Computed values

## polar Pca2₁ Hf0.5Zr0.5O2 containing Ca on 6.25% of cation sites together with compensating O-site vacancies on 3.12% of O sites, biaxially strained (0%) (111) film, single Hf15Zr15Ca2O62 SQS, coherent polarization reversal, O-crossing path through Pbcm (cation planes traversed)
LDA results
remark: not checked against measurements
switching barrier: 145.5 meV per formula unit
energy of the reversed state relative to the start, with the dopants left in place: 1.0 meV per formula unit
spontaneous polarization (half the charge switched along c): 64.3 μC/cm²

## O2 adsorbed on Ru(0001) precovered with 1.3 cod per nm², 1.59 nm² cell, cod: 1,5-cyclooctadiene
rev-vdW-DF2 results
remark: this method missed its lab check on clean surfaces; an adsorbed state may be short-lived; it may split as it lands
adsorption energy (negative if bound): -2.22 eV

## interstitial Ge in amorphous Ta3N5, charge state +2, EF at midgap, averaged over the lowest-energy site of each cell
PBEsol on r2SCAN geometries results
remark: not checked against measurements; a learned potential made the glass; charge or spin leaves the guest in some cells
solution energy (against bulk Ge): -1.01 eV
solution energy (against a free Ge atom): -5.16 eV

## amorphous oxide with a metal composition of In:Ga:Zn = 2:1:3, In atom (with a share of the trapped electrons; neighbours O at 2.21, 2.22, 2.23, 2.27 and 2.46 Å; nearest metal Ga at 3.02 Å; 5.73 Å from the defect) at an O vacancy holding one H (charge -1; as H on metal; the missing O was bonded to 2 In and 2 Zn; nearest metals Zn at 1.8 Å, Zn at 1.9 Å, In at 2.4 Å, In at 3.1 Å and Zn at 3.5 Å)
LAK ΔSCF on r2SCAN geometries results
remark: not checked against measurements; a learned potential made the glass; the structure isn't a minimum in HSE06; it may ionize in a larger cell; metals trap two of the electrons, and in HSE06 such forms are almost never as stable as charge +1; without the cell's charged background, about 0.2 eV higher per unit of positive charge
core-level In 3d binding-energy shift (relative to its element's mean in the defect-free film): -0.49 eV

## amorphous In-Ga-O with In:Ga = 3:1, O atom (bonded to 2 In and 2 Ga; 3.80 Å from the defect) at interstitial H (charge -1; as H on metal; nearest metals In at 1.7 Å, In at 2.1 Å, In at 2.9 Å, Ga at 3.0 Å and In at 3.6 Å)
LAK on r2SCAN geometries results
remark: such values missed their lab check; a learned potential made the glass; usually not the lowest form at this charge; includes a lasting rearrangement of the glass
quadrupole coupling C_Q of ¹⁷O: 2.94 MHz

## second transition state in the aqueous oxidation of the Ge-H bond of Ge(GeH3)(OH)2-H (a cluster model of germanium) by H2O2, 3 further explicit waters, etchant at 1 mol/L, multistep oxidation; at this point: H-O forms, Ge-H breaks and O-O breaks
B3LYP-D4/C-PCM results
Ge-H distance (bond to the leaving group): 1.613 Å
magnitude of the imaginary frequency: 709 cm-1

## amorphous SiO2 with a surface OH density of 4.1 nm⁻², reaction O-SiMe2Cl* + H2O → O-SiMe2(OH)* + HCl (co-reactant's ligand exchange; following O-H* + SiMe2Cl2 → O-SiMe2Cl* + HCl; the grafted Si is bonded to one O of the surface), computational cell spanning 1.45 nm^2
rev-vdW-DF2//r2SCAN+rVV10 results
remark: not checked against measurements; one patch of a glass that a learned potential made
adsorption energy before reaction (negative if bound): -0.48 eV
reaction energy (from the separated reactants to the separated products): -0.08 eV
reaction energy (from the separated reactants to the separated products, at the best site found): -0.17 eV
reaction energy (from the separated reactants to the adsorbed products, before desorption): -0.42 eV
desorption energy of the gaseous product: 0.34 eV

## amorphous GeSe2, reaction Ge-Se + HBr → Ge-Br + H-Se of one molecule with one Ge-Se bond, at one 2.5 Å bond picked for a low transition state, with the attacked Ge bonded to 3 Se, and the leaving Se to 2 Ge at an angle of 93° to the bond
PBE0-D3(BJ) on r2SCAN+rVV10 geometries results
remark: not checked against measurements; a learned potential made the glass
energy of the molecule beside the bond before it reacts (relative to the free gas and the empty glass): -0.50 eV

## Mg on Ga's site with added H near the interface of Al2O3 on GaN(0001), in the GaN, 6.2 Å away from interface 1 with Al2O3, gallium face (0001)
HSE06 results
remark: one site in one model; shallow levels aren't counted
stable charge across the gap of GaN: 0.00 e

## hafnium silicate (HfSiO4) in #141, F incorporated on the O sublattice neighboring N incorporated on the O sublattice, charge -1, spin 1/2, about Cs symmetry, nucleus: N with 1 Si at 1.63 Å and 2 Hf at 2.06 to 2.08 Å, part of the defect, 1.63 Å from the atom with the most spin
PBEsol on HSE06 geometries results
remark: this charge is never the stable one
isotropic ¹⁴N hyperfine coupling a: 19.4 MHz
axial ¹⁴N hyperfine coupling b (A∥ = a + 2b): 3.67 MHz
quadrupole coupling eQVzz/h of ¹⁴N: 0.47 MHz
net spin on the atom (in its Voronoi cell): 0.067 electrons

## amorphous Nb2O5, reaction Nb-O + HF → Nb-F + H-O of one molecule with one Nb-O bond, at one 1.83 Å bond picked as typical, with the attacked Nb bonded to 5 O, and the leaving O to 2 Nb at an angle of 136° to the bond, before the molecule comes
r2SCAN+rVV10 results
remark: a learned potential made the glass
Bader charge of the attacked Nb: 2.83 e
Bader charge of the leaving O: -1.10 e

## otherwise H-saturated Si(110) surface, band of the antisymmetric Ge-H stretch of GeH3 bonded to Ge (2 modes per cell) at the reacting site after the step GeH4(g) → GeH3* + H* (at two bonded surface atoms (bare Ge and bare Ge)), slab model with a cell area of 1.3 nm²
r2SCAN+rVV10 results
remark: the product may have lower forms
harmonic wavenumber (intensity-weighted mean): 2150 cm-1
anharmonic wavenumber (Morse estimate): 2072 cm-1
harmonic wavenumber with D in place of H: 1532 cm-1

## extra Zn in BPSG doped at 3 B and 2 P per 14 Si, average of the lowest-energy sites of the cells
PBEsol on r2SCAN geometries results
remark: not checked against measurements; the glass is a bond-switching model
transition level above valence band (+2/0): 2.21 eV

## hydroxylated m-HfO2(-111) with 2.3 terminal and 2.3 bridging OH groups per nm², band of the O-H stretch of hydrogen-bonded OH bonded to two Hf (the 3rd highest in wavenumber of 3 such; one mode per cell) at the reacting site after the step O-H* + TiCl4 → O-TiCl3* + HCl, slab model with a cell area of 1.3 nm²
r2SCAN+rVV10 results
remark: such values missed their lab check in r2SCAN+rVV10; the product may have lower forms
harmonic wavenumber: 3071 cm-1
harmonic wavenumber with D in place of H: 2240 cm-1

## unsupported 6-cation-layer (111) slab cleaved from ferroelectric o-ZrO2 (Pca21), polar axis c, with 1 × (OH⁻ added on the positive face and H⁺ added on the negative face), doped with 1 Ge for Zr per 46 Å² cell, dopants in the outermost cation layer at the polarization's positive face
LDA on r2SCAN+rVV10 geometries results
remark: the same calculation in r2SCAN+rVV10 missed its lab check
segregation energy from the film's middle (negative if favorable): -0.710 eV per Ge

## C on Si's site near the interface of nitrided SiO2 on the polar faces of 4H-SiC, 4H-SiC (0001) Si-face/SiO2 after nitridation, interface 1, 3.2 Å into the 4H-SiC
HISS results
remark: one site in one model; shallow levels aren't counted
stable charge with the Fermi level at the VBM of 4H-SiC: 1 e
stable charge with the Fermi level at the CBM of 4H-SiC: -1 e

## monolayer MgBr2 on monolayer SnSe2 (parallel, AbC AbC → AbC BcA sliding), stacking listed bottom to top, anions in uppercase, layers strained to a common in-plane lattice constant
LDA results
remark: not checked against measurements
peak interlayer shear stress (out of AbC AbC stacking): 263 MPa

## 3C-silicon carbide in #216, I incorporated on the C sublattice, +1 charge state, 1 × 10²⁰ defects per cm³, excluding phonon scattering by free carriers
HSE06 (partly with r2SCAN force constants) + T-matrix and Boltzmann transport results
remark: the same calculation in r2SCAN missed its lab check on dopants that give free carriers; the defect's scattering is probably a little low; may not be converged in the phonon mesh; from a small supercell, whose images affect the defect strongly
lattice thermal conductivity at 300 K (free paths limited by boundaries to 20 nm): 29.7 W/(m K)
lattice thermal conductivity at 300 K (free paths limited by boundaries to 100 nm): 63.5 W/(m K)
lattice thermal conductivity at 300 K (free paths limited by boundaries to 1000 nm): 97.4 W/(m K)

## bare RuAl(110), ordered monolayer of the alkyne C8H6 (R-C≡CH → RCC* + ½ H2, R = phenyl), 3.99 molecules per nm², 2 per cell
rev-vdW-DF2 results
remark: this kind of calculation missed its lab check; r2SCAN+rVV10's magnetism here may be an artefact
monolayer thickness (from the uncoated surface's top atom to the molecules', not counting H): 6.0 Å

## bixbyite indium oxide, Hf incorporated on the In sublattice neighboring interstitial O, most favourable atomic arrangement for each defect charge
r²SCAN results
remark: not checked against measurements
lowest principal value of the elastic dipole (positive if it expands the crystal) (charge -1, Fermi level at the valence band top): 2.8 eV
middle principal value of the elastic dipole (positive if it expands the crystal) (charge -1, Fermi level at the valence band top): 7.7 eV
highest principal value of the elastic dipole (positive if it expands the crystal) (charge -1, Fermi level at the valence band top): 8.3 eV

## clean amorphous InGaZnO4 surface, one impact of a neutral 15 eV Ar atom, θi = 0°, aim point 0.1 Å off the centre of the largest gap between the top atoms, impact parameters 1.13 Å to O (1.8 Å below the top) and 1.83 Å to Zn (2.4 Å below the top), T = 0 K
r2SCAN molecular dynamics results
remark: one trajectory, not a mean; a learned potential made the glass
greatest depth of the Ar (below the host's highest atom, negative above it): 2.57 Å
closest approach of the projectile to any Ga atom: 2.85 Å
closest approach of the projectile to any In atom: 2.14 Å
closest approach of the projectile to any O atom: 1.90 Å
closest approach of the projectile to any Zn atom: 2.01 Å

## 4-layer GaSe with AbbA CaaC AbbA BccB stacking, anion positions in capital letters, lowest atomic plane first
HSE06 on r2SCAN+rVV10 geometries results
remark: not checked against measurements
share of the conduction band minimum on layer 1 from the bottom: 20 %
share of the conduction band minimum on layer 2 from the bottom: 32 %
share of the conduction band minimum on layer 3 from the bottom: 31 %
share of the conduction band minimum on layer 4 from the bottom: 18 %

## neutral complex [VF2(OH)(H2O)3] in water, octahedral, S = 1
ωB97M-V/SMD//B3LYP-D4 with no outer waters results
Wiberg bond order from V to F: 0.51
Wiberg bond order from V to hydroxide: 0.77
lowest Wiberg bond order from V to water: 0.20
highest Wiberg bond order from V to water: 0.27

## bcc Mo Σ13(431)[-111] symmetric tilt GB with Ni solute, substitutional (Mo replaced), solute loading 3.95 atoms per nm²
r2SCAN + Landauer transport results
remark: this method missed its lab check on pure metals' clean boundaries; may not be converged
specific resistance added to the clean boundary's: 0.042 fΩ m²
specific resistance: 0.853 fΩ m²
mean electron reflection probability: 50.2 %
Landauer conductance per area: 0.5889 ×10¹⁵ S/m²

## amorphous oxide with a metal composition of In:Ga:Zn = 2:3:1, mean spectrum of 8 random O atoms, quenched, defect-free, sample ID 1, 1 eV broadening applied, energy calibrant: measured ZnO peak
r2SCAN with half a core hole results
remark: not checked against measurements; a learned potential made the glass
peak cross-section of the O K-edge absorption (1st of 2 peaks): 1.03 Mb
peak cross-section of the O K-edge absorption (2nd of 2 peaks): 0.97 Mb

## amorphous oxide with a metal composition of In:Ga:Zn = 5:1:6, In atom (bonded to 6 O; to 5 O without the defect; 3.69 Å from the defect) at an O vacancy with one H 3.2 Å away (charge -1; as H on metal; the missing O was bonded to 1 In, 1 Ga and 1 Zn; the metals nearest to the vacant site are In at 1.7 Å, In at 2.0 Å, In at 2.3 Å, Zn at 2.3 Å and Zn at 3.7 Å)
HSE06 on r2SCAN geometries results
remark: such values missed their lab check, which had only other elements; a learned potential made the glass; the structure isn't a minimum in HSE06; metals trap two of the electrons, and in HSE06 such forms are almost never as stable as charge +1
quadrupole coupling C_Q of ¹¹⁵In: -150 MHz

## periclase (magnesium oxide), Mg-site vacancy, μ_tot(q = 0) = 2 μB, μ_tot(q = -1) = 1 μB
HISS results
remark: such values missed their lab check
emission width at 0 K (electron capture at charge 0): 0.78 eV

## zinc blende Al0.75Sc0.25N with Ca on 2.08% of the cation sites and Si on 2.08% of the cation sites, stress-free, one quasi-random Al34Sc12SiCaN48 cell
r²SCAN results
remark: the same calculation in HSE06 missed its lab check
computed band gap (counting any defect levels): 2.81 eV

## disilicon dinitride oxide (Si2N2O), recoiling O atom, sinoite-type, c < b < a setting, 2-coordinated by Si, 200-atom cell, T = 0 K, PKA direction ~3° from [010], 74° from the closest bond direction, passing 1.6 Å from the Si atom 0.4 Å ahead, one run, E_PKA = 18.8 eV
RPBE on r2SCAN geometries results
remark: not checked against measurements
potential energy over the perfect crystal's (at the trajectory's highest frame): 13.53 eV

## RhCl(CO)2 adsorbed on Rh(211) precovered with 7.5 O per nm², 1.07 nm² cell
optB88-vdW//rev-vdW-DF2 results
remark: the same calculation in rev-vdW-DF2 missed its lab check on clean surfaces; the layer rearranges into a higher form than its reference, and a lower one may exist
adsorption energy (negative if bound): -2.74 eV

## silver (Ag) in #225, Re on Ag's site at the coherent twin boundary on (111)
r²SCAN results
Bader charge of Re (on the site nearest the fault plane): 0.20 e
distance from Re to its nearest atom (on the site nearest the fault plane): 2.879 Å
Bader charge of Re (far from the fault): 0.19 e
distance from Re to its nearest atom (far from the fault): 2.878 Å
relaxation volume (far from the fault): -2.0 Å³

## molybdenum disilicide (MoSi2) in #139, S trapped at a vacancy of Mo, S in 5-fold Si coordination
r²SCAN results
Bader charge of S: -1.54 e
Bader volume of S: 17.2 Å³